Computed values

aqueous cleavage of the Ga-O bond of Ga(OH)2(H2O)-OZn(OH)(H2O)2 (a cluster model of an oxide of In, Ga, Zn or Sn, such as IGZO or ITO) by OH⁻, 3 extra explicit H2O, [etchant] = 1 M, hydrolysis pathway
functional: LC-ωPBE-D3(BJ)/SMD//B3LYP-D4
remark: this method missed its lab check; includes the metal's uptake of water; the metal may hold too few waters; forms with a further bridge, which can be much lower, were left out
transition-state Gibbs energy with respect to the separated reactants (Ga–O scission, 25 °C): 3.6 kJ/mol

breaking of the Ti-O bond of TiF₃-OSi(OH)₃ by water in aqueous solution (a model cluster for titanium silicate), +3 explicit H2O, pure H2O, hydrolysis
functional: PBE0-D3(BJ)/SMD//B3LYP-D4
remark: this method missed its lab check; no saddle was found, so a constrained structure stands in for it; includes the metal's uptake of water; the metal may hold too few waters; forms with a further bridge, which can be much lower, were left out
transition-state Gibbs energy with respect to the separated reactants (Ti–O scission, 25 °C): -1.4 kJ/mol

peracetic-acid-mediated oxidation of the Ge-Ge bond of Ge(GeH₃)(SiH₃)(OH)-GeH₃ (cluster model for SiGe) in water, +3 explicit H2O, 1 M etchant, 1-step oxidation
functional: ωB97M-V/SMD//B3LYP-D4
remark: this method missed its lab check
ΔG‡ (separated-reactant reference), 2 Ge-O bonds form while Ge-Ge and O-O break and H transfers, 25 °C: 119.6 kJ/mol

aqueous oxidation of the Ge-Ge bond of GeH2-Ge on an edge of a ten-atom cage cut from germanium and capped with H, as on a (100) face (a cluster model of germanium) by H2O2, +3 explicit H2O, 1 M etchant, 1-step oxidation
functional: ωB97M-V/SMD//B3LYP-D4
remark: this method missed its lab check; probably too high, as this functional overestimates saddles with a long O-O bond
ΔG‡ (separated-reactant reference), 2 Ge-O bonds form while Ge-Ge and O-O break and H transfers, 25 °C: 172.7 kJ/mol

aqueous W-O scission with OH⁻ as the etching species (WO₂(OH)-OWO₂OH cluster for WO₃), 3 extra explicit H2O, [etchant] = 1 M, hydrolysis pathway
functional: ωB97M-V/C-PCM//B3LYP-D4
remark: this method missed its lab check; the vibrations don't confirm a saddle; includes the metal's uptake of water; the metal may hold too few waters; forms with a further bridge, which can be much lower, were left out
transition-state Gibbs energy with respect to the separated reactants (W–O scission, 25 °C): -132.0 kJ/mol

the aqueous oxidation of the Ge-Ge bond of GeH(GeH3)2-GeH3 (a cluster model of germanium) by peracetic acid with HF, 3 further explicit waters, etchant at 1 mol/L, its parts already together, one-step oxidation
functional: ωB97M-V/SMD//B3LYP-D4
remark: this method missed its lab check; probably too high, as this functional overestimates saddles with a long O-O bond
ΔG‡ (separated-reactant reference), 2 Ge-O bonds form while Ge-Ge and O-O break and H transfers, 25 °C: 146.5 kJ/mol

Nb–N bond cleavage in NbO(OH)₂-NHNbO(OH)₂ (a cluster model of an oxidized niobium nitride surface) by OH⁻ in aqueous solution, 3 extra explicit H2O, [etchant] = 1 M, hydrolysis pathway
functional: PBE0-D3(BJ)/SMD//B3LYP-D4
remark: this method missed its lab check; includes the metal's uptake of water; the metal may hold too few waters; forms with a further bridge, which can be much lower, were left out
transition-state Gibbs energy with respect to the separated reactants (Nb–N scission, 25 °C): -69.7 kJ/mol
ΔG of the product complex vs. separated reactants (25 °C): -140.5 kJ/mol

splitting of the silicon–chlorine bond of Si(SiH₃)₃–Cl (a cluster mimicking silicon etched with a halogen) by OH⁻ in water, 1 M etchant, +6 explicit H2O, direct reaction, no adduct formed
functional: ωB97M-V/SMD//B3LYP-D4
remark: this method missed its lab check; no saddle was found, so a constrained structure stands in for it
free energy of activation (ΔG‡) measured from the separate reactants for Si-Cl bond rupture accompanied by Si-O bond formation and hydrogen transfer at 25 °C: 28.5 kJ/mol

cleavage of the Zr–O bond of the zirconium silicate cluster model Zr(OSiH₃)₂(OH)-OSiH₃ by OH⁻ in water, 3 extra explicit H2O, [etchant] = 1 M, hydrolysis pathway
functional: LC-ωPBE-D3(BJ)/SMD//B3LYP-D4
remark: this method missed its lab check; the vibrations don't confirm a saddle; includes the metal's uptake of water; the metal may hold too few waters; forms with a further bridge, which can be much lower, were left out
transition-state Gibbs energy with respect to the separated reactants (Zr–O scission, 25 °C): -10.3 kJ/mol

oxidation of the Si–H bond in the silicon cluster model Si(SiH₃)₃–H by aqueous H₂O₂, concerted (one-step) oxidation with 1 M etchant and no further explicit water molecules
functional: r²SCAN-D4/SMD//B3LYP-D4
remark: this method missed its lab check; a closed shell was kept, though an open one is lower
G_TS − G_reactants (separated reactants) for forming Si-O and H-O, breaking Si-H and O-O and transferring H, at 25 °C: 99.4 kJ/mol